Simulation summary

Crystal	Symmetry	Case	Theory	Remark	E_step per period along the step [meV]	Step energy per unit length [meV/Å]
Rh	Fm-3m	step along [1-12] on the (110) surface, unreconstructed, one layer high, from the vicinal (7 5 -1) surface with terraces 6.5 Å wide	r2SCAN+rVV10 on rescaled PBEsol geometries	this method missed its lab check; run without spin, though a magnetic state lies lower	298	64.1